Computed values

## gaseous C2HCl3, name: trichloroethylene
G0W0@ωB97X-D3(BJ)//ωB97X-D3(BJ) results
ionization energy of occupied level 1, counted from the highest, degenerate levels grouped: 9.7 eV
ionization energy of occupied level 2, counted from the highest, degenerate levels grouped: 11.8 eV
ionization energy of occupied level 3, counted from the highest, degenerate levels grouped: 12.4 eV
ionization energy of occupied level 4, counted from the highest, degenerate levels grouped: 12.8 eV
ionization energy of occupied level 5, counted from the highest, degenerate levels grouped: 13.0 eV
ionization energy of occupied level 6, counted from the highest, degenerate levels grouped: 14.7 eV

## TiN(111), with a full layer of NH in the places of the next N, reaction N-H* + SiH3(NiPr2) → N-SiH3* + HNiPr2 (first ligand exchange), 0.93 nm² cell
RPBE//r2SCAN+rVV10 results
remark: not checked against measurements
energy of adsorption before reaction, with negative values for bound states: 0.52 eV
energy change on going from the separated reactants to the separated products: -0.52 eV
product-complex energy relative to the separated reactants (products adsorbed, not yet desorbed): 0.05 eV
desorption energy of the gaseous product: -0.57 eV

## one oxygen atom introduced into the amorphous Ti₆₀Ni₄₀ structure, one cell, lowest-energy site, Ti neighbor distances 2.05, 2.07, 2.08, 2.08, 2.20, 2.22 Å, no zero-point correction
PBEsol on rescaled r2SCAN geometries results
remark: not checked against measurements; a learned potential made the glass
solution energy per atom at the most stable site relative to triplet O₂ gas: -5.71 eV

## the aqueous oxidation of the Si-H bond of Si(SiH3)(OH)2-H (a cluster model of silicon) by peracetic acid, 3 further explicit waters, etchant at 1 mol/L, multistep oxidation
ωB97M-V/SMD//B3LYP-D4 results
remark: this method missed its lab check
common logarithm of the transition-state theory (TST) rate per bond per second in 1 molar etchant at 25 °C: -4.7
log_10 of the per-bond second-order Eyring rate constant (M⁻¹ s⁻¹) at 25 °C in the dilute limit: -4.7

## ZrO₂:(Sc,Cl) in the polar Pca2₁ phase, 3.12% cation-site Sc and 1.56% anion-site Cl, stress-free, one Zr₃₁ScO₆₃Cl SQS, homogeneous ferroelectric reversal, oxygen shifting across the cation planes via the Pbcm phase
PBEsol results
remark: the same calculation in r2SCAN+rVV10 missed its lab check; real films switch at far lower fields
forward-switching intrinsic Ec, from the steepest gradient of the energy–polarization path: 13.1 MV/cm
ideal coercive field from the steepest point of the switching energy profile, backward: 13.1 MV/cm

## hydroxylated α-Al₂O₃(0001) (15.3 bridging OH nm⁻²), reaction O-H* + O-Ge(OH)3* → (O)2Ge(OH)2* + H2O (condensation; following O-H* + GeCl4 → O-GeCl3* + HCl and then O-GeCl3* + H2O → O-GeCl2(OH)* + HCl and then O-GeCl2(OH)* + H2O → O-GeCl(OH)2* + HCl and then O-GeCl(OH)2* + H2O → O-Ge(OH)3* + HCl; the grafted Ge is bonded to one O and two OH of the surface), 1.37 nm² supercell
RPBE//r2SCAN+rVV10 results
remark: not checked against measurements
reverse barrier from the adsorbed products: 0.73 eV

## amorphous In-Ga-Zn oxide (In:Ga:Zn = 3:1:2), Zn atom (neighbours O at 2.00, 2.03, 2.07, 2.08 and 2.08 Å; nearest metal Zn at 2.95 Å; 2.66 Å from the defect) at interstitial H (charge +1; as a hydroxyl; nearest metals Zn at 2.4 Å, Zn at 2.5 Å, Zn at 2.7 Å, Zn at 2.8 Å and Ga at 3.1 Å)
r2SCAN ΔSCF results
remark: not checked against measurements; a learned potential made the glass; without the cell's charged background, about 0.2 eV higher per unit of positive charge
Zn 2p core-level binding energy shift relative to the Zn average in the defect-free film: -0.08 eV

## a-InGaZnO₄ with 6.9 surface OH sites per nm², band of the O-H stretch of OH bonded to Ga and Mo (one mode per cell) at the reacting site after the step O-H* + MoO2Cl2 → O-MoO2Cl* + HCl, cell area 1.2 nm²
r2SCAN+rVV10 results
remark: one small patch, and a learned potential made the glass; the product may have lower forms
mean bond length ⟨r⟩ of the stretching bonds: 0.963 Å
bond-parallel Cartesian force constant k∥ between the two bonded atoms: 49.2 eV/Å²

## bare hexagonal La2O3(0001), surface O atom (bonded to 3 La, and to Si of the adsorbate; 0.5 Å above the adsorbate-free surface's top heavy atom) beside reacted SiH2I2 (split into H2ISi (on La and O) and I (on La)), coverage 0.83 per nm²
r2SCAN ΔSCF on r2SCAN+rVV10 geometries results
remark: its lab check passed, but had no case like this; the substrate's O line converged slowly; other products may be lower
O 1s initial-state shift vs. the substrate line: 1.63 eV

## reaction Cu(dmap)2* → Cu(CH3N(CH2)CH2CH(CH3)O)(dmap)* + H* on Al/Cu-terminated θ-CuAl2(101), dmap: 1-dimethylamino-2-propoxide
harmonic transition-state theory on r2SCAN+rVV10//rev-vdW-DF2 results
remark: the same calculation in rev-vdW-DF2 missed its lab check on barriers; it probably has a faster way to split
log10 of the reactive sticking coefficient at 300 °C: 0.0

## MoO₂Cl* on Si-terminated Mo₃Si(110) precovered with 17.7 Si*/nm², surface cell area 1.35 nm²
rev-vdW-DF2 results
remark: this method missed its lab check on clean surfaces; the search may have missed a lower arrangement of the layer; the clean surface was searched harder than the layer
ΔΔE_ads vs. clean surface (positive = weaker binding): 0.66 eV

## gaseous In2(C7H17N2O)2(Me)4 in the saturated vapor over solid In2(C7H17N2O)2(Me)4 (C7H17N2O has SMILES CN(C)CC([O-])CN(C)C), molecular crystal, space group P1̄, 1 formula unit per primitive cell, one ordered component of a disordered crystal
rev-vdW-DF2 results
remark: this method missed its lab check on differences between like compounds; melting and decomposition are ignored; this method overstates metal-organics' vapor pressures, on average over tenfold; a very soft mode may overstate the entropy and pressure; this functional's sublimation energies depend on the pseudopotentials
mole fraction x at the 1 Torr vapor-pressure temperature: 0.78